Formula & Symmetry & Functional & Bulk modulus [GPa] \\
\hline
Tm2Te3 & Fddd & r²SCAN & 36 \\